First-principles data

Compound; Space group; Case; Theory; Result
GePt3(0 0 1) slab; I4/mcm, no. 140; terminated by a half layer of Pt, with PtGe beneath; r2SCAN meta-GGA; specific surface energy 1.72 J/m²
Pb0.244Mg0.756Se; Fm-3m, no. 225; random alloy; r2SCAN+rVV10; ΔEf -1.22 eV atom⁻¹
alpha-TiNI; Pmmn; interstitial I; HSE06 hybrid DFT; "(0/+) donor level above the valence band 0.55 eV; (0/+) donor level below the conduction band 0.00 eV"
Ca3P14Si8(0 1 0) slab; P21/c, no. 14; terminated by 3 P, with 3 Si beneath, from the bulk band edges; r2SCAN meta-GGA; CBM depth below vacuum 4.09 eV